DFT results

Calculations on Si at the Σ19 (331) symmetric tilt grain boundary about [1-10] in fcc Al (replacing Al, 2.88 solute atoms per nm²) with r²SCAN yield a closest Si-Al approach of 2.51 angstrom and a segregation-induced normal expansion of the grain boundary, relative to the undecorated boundary of -0.11 angstrom.